Calculated properties

formula & symmetry & case & method & unit-cell parameter a [Å] & b-axis lattice constant [Å] & c [Å] & crystal density [g/cm3] & average nearest-neighbour interatomic distance [Å] & shortest center-to-vertex distance in the Nb coordination polyhedron [Å] \\
\hline
Nb6Cr & C2/m & +2% biaxial strain in the (010) plane & r²SCAN & 10.44 & 3.157 & 7.454 & 8.344 & 2.738 & 2.697 \\